Calculated properties

Sc3Al3PNO6 (space group Cm)
functional: PBEsol
ΔE_f: -2.5 eV/atom

potassium hexafluorotantalate(V) (space group Fm-3m)
functional: MS-B86bl
mean atomic volume: 26 A^3/atom

NaLa2TaS4O2 (space group P1)
functional: HSE06
computed energy band gap: 2.5 eV

Mg2BeSe3 (space group Cc)
functional: r2SCAN
directional harmonic mean hole mass ⟨1/m_h*⟩⁻¹: 0.578 m_0

Mo2CuAl5 (space group P4/mmm)
functional: LDA
ΔE_f: -0.3 eV/atom

ZrVCu (space group Imma)
functional: r2SCAN
density ρ: 7.186 g/cm3
average nearest-neighbour interatomic distance: 2.606 angstrom
lattice constant a: 4.736 angstrom
cell length b: 5.307 angstrom
cell parameter along the c axis: 7.565 angstrom
Cu-site bond length averaged over the 12 nearest neighbours: 2.791 angstrom

YPt6B2 (space group P6/mmm), in the CaPt6B2 lattice
functional: r2SCAN
density of states N(E) averaged over approximately E_F ± 0.2 eV: 0.270 states/eV per atom

Co5Ir (space group C2/m)
functional: PBEsol
density ρ: 12.10 g/cm3
average nearest-neighbour interatomic distance: 2.456 angstrom
lattice constant a: 10.77 angstrom
cell length b: 2.532 angstrom
cell parameter along the c axis: 5.037 angstrom
lattice angle β of the conventional cell: 103.4 deg

SrAg5Zn (space group I-4m2)
functional: r2SCAN
ΔE_f: -0.1 eV/atom

C15 TaCo2 (space group Fd-3m)
functional: r2SCAN
computed energy band gap: 0.0 eV

TiPt2Ni (space group I-4m2)
functional: HSE06
ΔE_f: -0.8 eV/atom

TiRhSi (space group P63/mmc)
functional: r2SCAN
density of states N(E) averaged over approximately E_F ± 0.2 eV: 0.626 states/eV per atom
Drude ħω_p (rms average over x, y and z): 5.857 eV
intraband plasma frequency ω_p (E ∥ ab): 4.174 eV
intraband plasma energy for polarisation parallel to the c axis: 8.251 eV
bulk resistivity × MFP, directional mean: 8.168 10⁻¹⁶ Ω m²
ab-plane ρ × λ: 16.17 10⁻¹⁶ Ω m²

Y2TeSeF2 (space group C2/m), +1% biaxial strain in the (010) plane, other dimensions held
functional: PBEsol
remark: doubtful
static relative permittivity: 22

MgTi3C (space group Pm-3m)
functional: r2SCAN
lattice constant a: 4.247 angstrom
density ρ: 3.901 g/cm3
average nearest-neighbour interatomic distance: 2.299 angstrom

NbCoGe (space group P63mc)
functional: SOGGA11
ΔE_f: -0.6 eV/atom

MgCdZnSe3 (space group P63mc)
functional: PET-OMAD-S (machine-learned potential)
lowest zone-center optical phonon frequency (negative if imaginary): 20.90 cm-1
isotropic average of the lattice thermal conductivity tensor at 300 K: 5.088 W m⁻¹ K⁻¹
lattice contribution to the thermal conductivity normal to the c axis at 300 K: 5.497 W m⁻¹ K⁻¹
κ_L,c(300 K): 4.268 W m⁻¹ K⁻¹
κ_l,avg (300 K, no isotope scattering): 5.259 W m⁻¹ K⁻¹